## O8 Si2 Sn1 Ti1 (Pm)
DFT-PBEsol results
remark: doubtful: it includes the strain energy of another functional's geometry
E_mix (ref. SnSiO₄ and TiSiO₄, both Pmn21): 10.40 meV atom⁻¹